| crystal | space group | case | theory | remark | result |
|---|---|---|---|---|---|
| cubic BNb2Ru6 | Fm-3m, #225 | - | HSE06 | - | computed bandgap energy 0.00 eV |
| rhombohedral As3In5N2 | R3m, #160 | at 3 gigapascals | PBEsol | - | DOS near EF (about ±0.2 eV) 0.108 states/eV per atom |
| monoclinic Al3InP2Sb2 | Cm, #8 | - | PBEsol | - | heat of formation -0.24 eV per atom |
| tetragonal MoSnW | I4/mmm, #139 | +1% (001) biaxial strain, out-of-plane dimension fixed | HSE12s | - | computed bandgap energy 0.00 eV |
| hexagonal KLiS | P-6m2, #187 | - | BLYP | - | electron band mass 0.35 m_e |
| orthorhombic AlNbO4 | Pnc2, #30 | uniaxial [100] strain of +2.4% | revPBE0 | without LO-TO splitting | ω_max(Γ) 882 cm^-1 |
| tetragonal Pd5RhV2 | I4/mmm, #139 | - | SevenNet-l3i5 (machine-learned potential) | - | mean atomic volume 14.7 Å^3/atom |
| CaLuTeSe | R3m | - | r2SCAN-L | - | DOS near EF (about ±0.2 eV) 0.392 states/eV per atom; mean magnitude of the group velocity on the Fermi surface 5.706 10⁵ m/s |